WC gives K2AgRhH6 (space group P-3m1, no. 164) a shear modulus (Hill average) of 13.05 GPa, a Young's modulus (Hill average) of 33.47 GPa, an elastic constant C11 of 38.95 GPa, an elastic constant C12 of 12.69 GPa and an elastic constant C13 of 2.21 GPa.

PET-MAD-S 1.6 (machine-learned potential) gives GaAl2As2P (space group I-4m2, no. 119) a shear modulus (Hill average) of 42.16 GPa, a Young's modulus (Hill average) of 105.2 GPa, an elastic constant C11 of 133.8 GPa, an elastic constant C12 of 24.18 GPa, an elastic constant C13 of 50.66 GPa and an elastic constant C33 of 106.5 GPa.

SevenNet-0 (machine-learned potential) gives Mo3Ru4Al (space group Cmmm, no. 65) a shear modulus (Hill average) of 30.01 GPa, a Young's modulus (Hill average) of 86.80 GPa, a Poisson's ratio (Hill average) of 0.446, a longitudinal speed of sound in a polycrystal of 5.538 km/s, a transverse speed of sound in a polycrystal of 1.725 km/s and an elastic Debye temperature of 238.2 K.

SevenNet-0 (machine-learned potential) predicts that ordered ZrTa2.5Nb0.5O6 (space group P1, no. 1) has a shear modulus (Hill average) of 41.40 GPa, a Young's modulus (Hill average) of 110.7 GPa, a highest zone-centre vibration of the computed cell of 633.0 cm⁻¹, an energy of mixing from ZrNb3O6 and ZrTa3O6 in the R-3 structure of -6.607 meV/atom, a Poisson's ratio (Hill average) of 0.336 and a longitudinal speed of sound in a polycrystal of 4.589 km/s.

PBEsol gives ordered Cd0.4Hg0.6S0.2Te0.8 (space group R3m, no. 160) a shear modulus (Hill average) of 14.08 GPa, a Young's modulus (Hill average) of 38.16 GPa, an elastic constant C11 of 66.49 GPa, an elastic constant C12 of 34.31 GPa, an elastic constant C13 of 30.27 GPa and an elastic constant C33 of 72.53 GPa.

PET-OMat-S (machine-learned potential) predicts that ZrTi2TaGe2 (space group P4mm, no. 99) has a shear modulus (Hill average) of 64.28 GPa, a Young's modulus (Hill average) of 167.4 GPa, an elastic constant C11 of 182.1 GPa, an elastic constant C12 of 139.2 GPa, an elastic constant C13 of 88.10 GPa and an elastic constant C33 of 280.8 GPa.

MACE-MPA-0 (machine-learned potential) gives RbAg3TeSe (space group P3m1, no. 156) a shear modulus (Hill average) of 6.45 GPa, a Young's modulus (Hill average) of 16.44 GPa, an elastic constant C11 of 24.86 GPa, an elastic constant C12 of 9.59 GPa, an elastic constant C13 of 8.06 GPa and an elastic constant C33 of 13.59 GPa.

SevenNet-l3i5 (machine-learned potential) predicts that BeLiVO4 (space group I-4, no. 82) has a shear modulus (Hill average) of 34.27 GPa, a Young's modulus (Hill average) of 84.21 GPa, an elastic constant C11 of 88.93 GPa, an elastic constant C12 of 23.82 GPa, an elastic constant C13 of 38.11 GPa and an elastic constant C33 of 88.96 GPa.